r2SCAN + spin-orbit coupling run on TlCuPSe3 [No. 14] finished: spin splitting of the valence band = 0.00 meV, valence-band linear Rashba/Dresselhaus spin-splitting coefficient = 0.00 eV Å, spin-splitting energy ΔE (CB) = 0.00 meV, k-linear conduction-band spin-splitting coefficient = 0.00 eV Å
r2SCAN+rVV10 run on TlPrTe2 [No. 166] finished: shear modulus G = 20.0 GPa, Young modulus = 50.1 GPa, Poisson's ratio = 0.25, D_calc = 6.86 g cm⁻³, incompressibility K = 33.6 GPa, universal anisotropy index (5G_V/GR + KV/KR − 6) = 1.7 [observed: density = 6.76 g/cm³ (α-NaFeO2 type, X-ray density)]
r2SCAN meta-GGA run on SrAu6Sn2 [No. 123] finished: ρλ along the worst axis = 22.8 ×10⁻¹⁶ Ω m²
r2SCAN meta-GGA run on TiPd6Tl [No. 123] finished: Fermi-level DOS including spin-orbit effects = 0.31 per eV per atom